Calculated properties

Task: estimate the HSE result for a Cl_C-Si_C pair in 4H-silicon carbide (4H polytype, charge +2, spin 1/2, on the hexagonal site of C and the quasi-cubic site of C, about Cs symmetry, nucleus: Si with 3 C at 1.84 Å, 1 Cl at 2.54 Å and 3 Si at 2.62 to 2.64 Å, with the most spin) (remark: the isotropic part lacks core polarization).
Answer: isotropic ²⁹Si hyperfine coupling a -145 MHz and axial ²⁹Si hyperfine coupling b (A∥ = a + 2b) -48.6 MHz

Q: What does LAK on r2SCAN geometries give for bulk SiGe (F-43m) in which 1.56% of the silicon sites are occupied by beryllium (impurity density 3.7×10²⁰ cm⁻³) (ordered alloy, neutral dopants in a periodic supercell, undoped r2SCAN lattice parameters, without SOC) (remark: not checked against measurements)?
A: The Fermi level below the valence band edge is 0.256 eV and the Fermi level below the conduction band edge is 1.287 eV.